Computed values

At the HSE06 level, AlBBeO₄ in Pnma shows a calculated smallest direct gap of 9.32 eV.